First-principles data

Q: What does r2SCAN with half a core hole give for an O atom (neighbours Ga at 1.90 Å (which has 4 O), Ga at 1.93 Å (5 O), Zn at 2.05 Å (6 O), Zn at 2.12 Å (4 O)) in amorphous Ga-Zn oxide (Ga:Zn = 2:1) (defect-free, quenched sample 1, 1 eV broadening, energy scale calibrated to ZnO's measured peak) (remark: such values missed their lab check; a learned potential made the glass)?
A: The O K-edge onset energy (σ = 0.25 Mb) is 532.83 eV, the spectral centroid Ec of the oxygen K-edge absorption in the range 528 to 548 eV is 539.37 eV, the O K-edge XAS peak position (1st of 2 peaks) is 536.8 eV and the O K-edge absorption peak energy (2nd of 2 peaks) is 539.3 eV.

Task: estimate the r2SCAN with a full core hole result for an O atom (of a hydroxyl; neighbours Ga at 1.89 Å (which has 4 O), In at 2.23 Å (6 O); H at 0.975 Å; 0.98 Å from the defect) at interstitial H (charge +1; as a hydroxyl; nearest metals Ga at 2.5 Å, In at 2.7 Å, In at 3.0 Å, Zn at 3.0 Å and Ga at 3.1 Å) in a-InGaZnO (In:Ga:Zn = 1:2:1) (broadened by 1 eV, energy scale aligned to the experimental peak of ZnO) (remark: such values missed their lab check; a learned potential made the glass).
Answer: O K-edge onset energy (σ = 0.25 Mb) 534.07 eV, spectral centroid Ec of the oxygen K-edge absorption in the range 528 to 548 eV 539.40 eV, O K-edge XAS peak position (1st of 3 peaks) 536.8 eV, O K-edge absorption peak energy (2nd of 3 peaks) 539.2 eV and energy position of peak 3 of 3 in the O K-edge absorption spectrum 545.0 eV

Q: What does LAK with a full core hole on r2SCAN geometries give for an O atom (neighbours In at 2.11 Å (which has 5 O), In at 2.15 Å (6 O), In at 2.22 Å (6 O), In at 2.40 Å (6 O)) in a-InGaZnO (In:Ga:Zn = 3:2:1) (non-defective cell, melt-quench realization 7, spectrum broadened by 1 eV, photon energies calibrated using the experimental ZnO peak) (remark: such values missed their lab check; a learned potential made the glass)?
A: The O K-edge onset energy (σ = 0.25 Mb) is 531.32 eV, the spectral centroid Ec of the oxygen K-edge absorption in the range 528 to 548 eV is 538.31 eV, the O K-edge XAS peak position (1st of 3 peaks) is 533.6 eV, the O K-edge absorption peak energy (2nd of 3 peaks) is 537.4 eV and the energy position of peak 3 of 3 in the O K-edge absorption spectrum is 543.5 eV.

Q: What does r2SCAN with half a core hole give for an O atom (neighbours In at 2.11 Å (which has 5 O), Ga at 2.14 Å (5 O), In at 2.18 Å (6 O), In at 2.19 Å (5 O)) in amorphous indium-gallium oxide (1:2 In:Ga) (non-defective cell, melt-quench realization 5, spectrum broadened by 1 eV, photon energies calibrated using the experimental ZnO peak) (remark: such values missed their lab check; a learned potential made the glass)?
A: The O K-edge onset energy (σ = 0.25 Mb) is 531.84 eV, the spectral centroid Ec of the oxygen K-edge absorption in the range 528 to 548 eV is 538.52 eV, the O K-edge XAS peak position (1st of 4 peaks) is 533.2 eV, the O K-edge absorption peak energy (2nd of 4 peaks) is 536.9 eV, the energy position of peak 3 of 4 in the O K-edge absorption spectrum is 539.3 eV and the X-ray absorption peak energy Ep (O K edge, 4th of 4 peaks) is 545.5 eV.

Q: What does LAK with a full core hole on r2SCAN geometries give for an O atom (neighbours Ga at 1.89 Å (which has 4 O), Zn at 2.00 Å (2 O), Zn at 2.13 Å (4 O), In at 2.21 Å (5 O); 2.5 Å from the defect) at an O vacancy (charge 0; the missing O was bonded to 2 In and 1 Zn; nearest metals Zn at 1.6 Å, In at 1.9 Å, In at 2.5 Å, Ga at 3.0 Å and Ga at 3.5 Å) in amorphous InGaZnO₄ with a low mass density of 4.75 g cm⁻³ (broadened by 1 eV, energy scale aligned to the experimental peak of ZnO) (remark: such values missed their lab check; a learned potential made the glass)?
A: The O K-edge onset energy (σ = 0.25 Mb) is 531.43 eV, the spectral centroid Ec of the oxygen K-edge absorption in the range 528 to 548 eV is 538.40 eV, the O K-edge XAS peak position (1st of 3 peaks) is 533.4 eV, the O K-edge absorption peak energy (2nd of 3 peaks) is 537.9 eV and the energy position of peak 3 of 3 in the O K-edge absorption spectrum is 542.4 eV.

Q: What does r2SCAN with a full core hole give for an O atom (neighbours In at 2.07 Å (which has 5 O), In at 2.07 Å (5 O), In at 2.15 Å (6 O)) in a-InGaZnO (In:Ga:Zn = 10:1:1) (quenched structure 6 without defects, reorganized into a lower-energy form, spectrum broadened by 1 eV, energy scale aligned using the measured ZnO peak) (remark: such values missed their lab check; a learned potential made the glass)?
A: The O K-edge onset energy (σ = 0.25 Mb) is 531.20 eV, the spectral centroid Ec of the oxygen K-edge absorption in the range 528 to 548 eV is 538.28 eV, the O K-edge XAS peak position (1st of 4 peaks) is 532.8 eV, the O K-edge absorption peak energy (2nd of 4 peaks) is 536.1 eV, the energy position of peak 3 of 4 in the O K-edge absorption spectrum is 539.3 eV and the X-ray absorption peak energy Ep (O K edge, 4th of 4 peaks) is 544.7 eV.

Task: estimate the r2SCAN with half a core hole result for an O atom (neighbours Ga at 1.83 Å (which has 4 O), Zn at 2.03 Å (4 O), Zn at 2.03 Å (4 O), Zn at 2.11 Å (5 O)) in amorphous gallium-zinc oxide (1:2 Ga:Zn) (non-defective cell, melt-quench realization 3, spectrum broadened by 1 eV, photon energies calibrated using the experimental ZnO peak) (remark: such values missed their lab check; a learned potential made the glass).
Answer: O K-edge onset energy (σ = 0.25 Mb) 532.33 eV, spectral centroid Ec of the oxygen K-edge absorption in the range 528 to 548 eV 538.94 eV, O K-edge XAS peak position (1st of 2 peaks) 536.0 eV and O K-edge absorption peak energy (2nd of 2 peaks) 543.6 eV

Q: What does LAK with a full core hole on r2SCAN geometries give for an O atom (neighbours Zn at 1.94 Å (which has 4 O), Zn at 1.97 Å (4 O), Zn at 2.07 Å (4 O), In at 2.14 Å (6 O)) in amorphous indium-zinc oxide (1:2 In:Zn) (non-defective cell, melt-quench realization 2, spectrum broadened by 1 eV, photon energies calibrated using the experimental ZnO peak) (remark: such values missed their lab check; a learned potential made the glass)?
A: The O K-edge onset energy (σ = 0.25 Mb) is 532.27 eV, the spectral centroid Ec of the oxygen K-edge absorption in the range 528 to 548 eV is 538.38 eV, the O K-edge XAS peak position (1st of 3 peaks) is 534.0 eV, the O K-edge absorption peak energy (2nd of 3 peaks) is 537.5 eV and the energy position of peak 3 of 3 in the O K-edge absorption spectrum is 546.3 eV.

Task: estimate the r2SCAN with half a core hole result for an O atom (neighbours Ga at 1.97 Å (which has 6 O), In at 2.12 Å (6 O), Ga at 2.16 Å (5 O), In at 2.16 Å (6 O)) in amorphous In-Ga-Zn oxide (In:Ga:Zn = 1:4:1) (defect-free, quenched sample 3, 1 eV broadening, energy scale calibrated to ZnO's measured peak) (remark: such values missed their lab check; a learned potential made the glass).
Answer: O K-edge onset energy (σ = 0.25 Mb) 532.12 eV, spectral centroid Ec of the oxygen K-edge absorption in the range 528 to 548 eV 538.98 eV, O K-edge XAS peak position (1st of 3 peaks) 534.8 eV, O K-edge absorption peak energy (2nd of 3 peaks) 539.7 eV and energy position of peak 3 of 3 in the O K-edge absorption spectrum 542.0 eV

Task: estimate the r2SCAN with half a core hole result for an O atom (neighbours Ga at 1.78 Å (which has 4 O), In at 2.05 Å (5 O), In at 2.18 Å (6 O)) in a-InGaZnO (In:Ga:Zn = 2:3:1) (non-defective cell, melt-quench realization 5, spectrum broadened by 1 eV, photon energies calibrated using the experimental ZnO peak) (remark: such values missed their lab check; a learned potential made the glass).
Answer: O K-edge onset energy (σ = 0.25 Mb) 531.91 eV, spectral centroid Ec of the oxygen K-edge absorption in the range 528 to 548 eV 538.81 eV, O K-edge XAS peak position (1st of 3 peaks) 534.3 eV, O K-edge absorption peak energy (2nd of 3 peaks) 538.1 eV and energy position of peak 3 of 3 in the O K-edge absorption spectrum 547.2 eV

Q: What does r2SCAN with a full core hole give for an O atom (neighbours Ga at 1.83 Å (which has 4 O), Ga at 1.86 Å (4 O), Zn at 1.99 Å (4 O)) in a-InGaZnO (In:Ga:Zn = 1:3:2) (non-defective cell, melt-quench realization 8, spectrum broadened by 1 eV, photon energies calibrated using the experimental ZnO peak) (remark: such values missed their lab check; a learned potential made the glass)?
A: The O K-edge onset energy (σ = 0.25 Mb) is 532.61 eV, the spectral centroid Ec of the oxygen K-edge absorption in the range 528 to 548 eV is 538.88 eV, the O K-edge XAS peak position (1st of 3 peaks) is 534.7 eV, the O K-edge absorption peak energy (2nd of 3 peaks) is 537.3 eV and the energy position of peak 3 of 3 in the O K-edge absorption spectrum is 544.6 eV.

Q: What does r2SCAN with a full core hole give for an O atom (neighbours Zn at 2.12 Å (which has 5 O), In at 2.12 Å (6 O), In at 2.13 Å (6 O), Zn at 2.14 Å (6 O)) in amorphous In-Ga-Zn oxide (In:Ga:Zn = 3:1:1) (defect-free, quenched sample 8, 1 eV broadening, energy scale calibrated to ZnO's measured peak) (remark: such values missed their lab check; a learned potential made the glass)?
A: The O K-edge onset energy (σ = 0.25 Mb) is 531.35 eV, the spectral centroid Ec of the oxygen K-edge absorption in the range 528 to 548 eV is 538.43 eV, the O K-edge XAS peak position (1st of 2 peaks) is 533.2 eV and the O K-edge absorption peak energy (2nd of 2 peaks) is 539.3 eV.

Task: estimate the r2SCAN with half a core hole result for an O atom (neighbours Zn at 1.99 Å (which has 4 O), In at 2.14 Å (5 O), In at 2.23 Å (6 O), In at 2.34 Å (6 O)) in a-InGaZnO (In:Ga:Zn = 4:1:1) (non-defective cell, melt-quench realization 6, spectrum broadened by 1 eV, photon energies calibrated using the experimental ZnO peak) (remark: such values missed their lab check; a learned potential made the glass).
Answer: O K-edge onset energy (σ = 0.25 Mb) 531.27 eV, spectral centroid Ec of the oxygen K-edge absorption in the range 528 to 548 eV 538.19 eV, O K-edge XAS peak position (1st of 4 peaks) 533.3 eV, O K-edge absorption peak energy (2nd of 4 peaks) 536.8 eV, energy position of peak 3 of 4 in the O K-edge absorption spectrum 538.8 eV and X-ray absorption peak energy Ep (O K edge, 4th of 4 peaks) 544.1 eV

Task: estimate the r2SCAN with a full core hole result for an O atom (neighbours Ga at 1.90 Å (which has 4 O), Ga at 1.95 Å (5 O), Ga at 2.01 Å (5 O), Zn at 2.03 Å (5 O)) in amorphous gallium-zinc oxide (5:1 Ga:Zn) (non-defective cell, melt-quench realization 1, spectrum broadened by 1 eV, photon energies calibrated using the experimental ZnO peak) (remark: such values missed their lab check; a learned potential made the glass).
Answer: O K-edge onset energy (σ = 0.25 Mb) 533.42 eV, spectral centroid Ec of the oxygen K-edge absorption in the range 528 to 548 eV 539.04 eV, O K-edge XAS peak position (1st of 3 peaks) 535.1 eV, O K-edge absorption peak energy (2nd of 3 peaks) 537.5 eV and energy position of peak 3 of 3 in the O K-edge absorption spectrum 540.8 eV

Task: estimate the r2SCAN with a full core hole result for an O atom (neighbours Zn at 1.94 Å (which has 4 O), Zn at 1.95 Å (4 O), Zn at 2.02 Å (4 O), In at 2.23 Å (6 O); 3.99 Å from the defect) at an O vacancy (charge 0; the missing O was bonded to 2 In and 2 Zn; nearest metals In at 1.2 Å, Zn at 2.0 Å, In at 2.5 Å, Zn at 2.7 Å and Zn at 3.6 Å) in amorphous indium-zinc oxide (1:5 In:Zn) (broadened by 1 eV, energy scale aligned to the experimental peak of ZnO) (remark: such values missed their lab check; a learned potential made the glass).
Answer: O K-edge onset energy (σ = 0.25 Mb) 532.14 eV, spectral centroid Ec of the oxygen K-edge absorption in the range 528 to 548 eV 538.47 eV, O K-edge XAS peak position (1st of 3 peaks) 534.8 eV, O K-edge absorption peak energy (2nd of 3 peaks) 537.3 eV and energy position of peak 3 of 3 in the O K-edge absorption spectrum 544.5 eV

Task: estimate the r2SCAN with half a core hole result for an O atom (neighbours In at 2.10 Å (which has 4 O), In at 2.11 Å (5 O), In at 2.17 Å (5 O); 1.89 Å from the defect) at an O vacancy (charge +2; the missing O was bonded to 2 In and 1 Zn; nearest metals In at 2.4 Å, Zn at 2.6 Å, In at 2.8 Å, In at 3.0 Å and In at 3.1 Å) in amorphous indium-zinc oxide (2:1 In:Zn) (broadened by 1 eV, energy scale aligned to the experimental peak of ZnO) (remark: such values missed their lab check; a learned potential made the glass).
Answer: O K-edge onset energy (σ = 0.25 Mb) 531.27 eV, spectral centroid Ec of the oxygen K-edge absorption in the range 528 to 548 eV 538.28 eV, O K-edge XAS peak position (1st of 2 peaks) 533.3 eV and O K-edge absorption peak energy (2nd of 2 peaks) 536.9 eV

Q: What does r2SCAN with a full core hole give for an O atom (neighbours Zn at 1.93 Å (which has 4 O), Zn at 1.97 Å (4 O), Zn at 1.99 Å (4 O), Zn at 2.02 Å (5 O)) in amorphous gallium-zinc oxide (1:5 Ga:Zn) (quenched structure 7 without defects, reorganized into a lower-energy form, spectrum broadened by 1 eV, energy scale aligned using the measured ZnO peak) (remark: such values missed their lab check; a learned potential made the glass)?
A: The O K-edge onset energy (σ = 0.25 Mb) is 532.06 eV, the spectral centroid Ec of the oxygen K-edge absorption in the range 528 to 548 eV is 538.66 eV, the O K-edge XAS peak position (1st of 4 peaks) is 533.6 eV, the O K-edge absorption peak energy (2nd of 4 peaks) is 535.9 eV, the energy position of peak 3 of 4 in the O K-edge absorption spectrum is 541.1 eV and the X-ray absorption peak energy Ep (O K edge, 4th of 4 peaks) is 544.9 eV.

Q: What does r2SCAN with half a core hole give for an O atom (neighbours Ga at 1.83 Å (which has 4 O), Ga at 1.96 Å (6 O), In at 2.16 Å (6 O)) in amorphous indium-gallium oxide (2:1 In:Ga) (non-defective cell, melt-quench realization 2, spectrum broadened by 1 eV, photon energies calibrated using the experimental ZnO peak) (remark: such values missed their lab check; a learned potential made the glass)?
A: The O K-edge onset energy (σ = 0.25 Mb) is 532.39 eV, the spectral centroid Ec of the oxygen K-edge absorption in the range 528 to 548 eV is 538.91 eV, the O K-edge XAS peak position (1st of 3 peaks) is 535.0 eV, the O K-edge absorption peak energy (2nd of 3 peaks) is 539.1 eV and the energy position of peak 3 of 3 in the O K-edge absorption spectrum is 541.1 eV.